Computed values

crystal & system & theory & remark & C_Q(⁶⁷Zn) [MHz] \\
\hline
amorphous GaZnO_x (Ga/Zn = 1/1) & Zn atom (bonded to 3 O and 1 H; to 4 O without the defect; 1.73 Å from the defect) at an O vacancy with one H 2.2 Å away (charge -1; as H on metal; the missing O was bonded to 1 Ga and 3 Zn; the metals nearest to the vacant site are Ga at 1.5 Å, Zn at 1.7 Å, Zn at 1.8 Å, Zn at 2.0 Å and Ga at 3.3 Å) & HSE06 on r2SCAN geometries & such values missed their lab check; a learned potential made the glass; metals trap two of the electrons & -11.6 \\